DFT results

decomposition of surface-bound Ni(CH2CHCH) to Ni* and CH2CHCH* on Al-terminated Ni2Al3 (10-11)
functional: RPBE//rev-vdW-DF2
remark: this method puts whole depositions too far uphill
reaction energy (each species adsorbed separately): 0.14 eV

the reaction Ru(Me-amd)2(CO)2* → Ru(CH3NC(CH3)NCH2)(Me-amd)(CO)2* + H* on Ru(0001) precovered with 12.6 Si per nm², 1.59 nm² cell, Me-amd: N,N'-dimethylacetamidinate
functional: RPBE//rev-vdW-DF2
remark: this method puts whole depositions too far uphill; the surface itself rearranges; an adsorbed state may be short-lived; the layer rearranges into a higher form than its reference, and a lower one may exist; the layer has a lower arrangement that the search missed; the search may have missed a lower arrangement of the layer
reaction energy (each species adsorbed separately): -0.50 eV

α-cristobalite SiO2(101) with 4.9 single silanols per nm², reaction O-H* + Co(MeCp)2 → O-Co(MeCp)* + MeCpH (first ligand exchange), 1.63 nm² cell
functional: HSE06-D3(BJ)//r2SCAN+rVV10
remark: not checked against measurements; its electronic state is in doubt
reaction energy (from the separated reactants to the separated products): 0.31 eV
reaction energy (from the separated reactants to the separated products, at the best site found): -0.01 eV
desorption energy of the gaseous product: -0.14 eV

*CH3COH → *CH3CO + *H over Pt(111)
functional: optB88-vdW//rev-vdW-DF2
remark: not checked against measurements
reaction energy (each species adsorbed separately): -0.08 eV

NH3* → NH2* + H* on Ir(111) already carrying 9.7 × 10¹⁴ O adatoms/cm², simulation cell of 1.03 nm² in the surface plane
functional: optB88-vdW//rev-vdW-DF2
remark: not checked against measurements; the layer rearranges into a higher form than its reference, and a lower one may exist; the search may have missed a lower arrangement of the layer
reaction energy (each species adsorbed separately): 1.57 eV

F-terminated Si0.5Ge0.5(100)-(2×1) with one F per dimer atom, etch step H(g) → H (on the site's neighbour Ge), with the surface's Ge-Ge parted (the first reaction of H• near the Si-Ge back bond of (*Ge)(*GeF)(*Si)SiF), near the site: one Ge that starts bonded to Si at 2.39, Ge at 2.44, Ge at 2.44 and Ge at 2.45 Å, 1.22 nm² cell
functional: HSE06-D3(BJ)//r2SCAN+rVV10 with a ωB97M-V cluster correction
remark: not checked against measurements; one random arrangement of the alloy
reaction energy (from the separated reactants to the product): -1.05 eV

amorphous Si3N4 with 4.3 NH2 and 4.3 NH per nm², etch step (*N)2(*NH)Si(NH2) + HF(g) + H2O(g) → (*N)2(*NH)SiF + H2O(g) + NH3(g) (HF replacing NH2, with H2O as the proton's relay), at the Si that starts bonded to N at 1.71, N at 1.71, N at 1.81 and N at 1.85 Å, whose 1.71 Å bond breaks, 1.16 nm² cell
functional: HSE06-D3(BJ)//r2SCAN+rVV10
remark: not checked against measurements; its edge-sharing tetrahedra may be unusually reactive; one patch of a glass that a learned potential made; one site of one small amorphous model; the surface is metastable, as it has a lower form
reaction energy (from the separated reactants to the separated products): -0.89 eV
reaction energy (from the separated reactants to the adsorbed products, before desorption): -1.86 eV
desorption energy of both gaseous products: 0.97 eV

reaction tmm* → CH2C(CH)CH2* + H* on Hf/N-terminated HfN(100), tmm: trimethylenemethane
functional: r2SCAN+rVV10//rev-vdW-DF2
remark: not checked against measurements
reaction energy (each species adsorbed separately): 0.62 eV